DFT results

Task: estimate the r2SCAN result for a (001)-oriented surface of Ce4S22Tm11 [C2/m] (terminated by S over S) (remark: 4f moments left out).
Answer: site-projected magnetic moment of the outermost Ce atoms 1.15 μB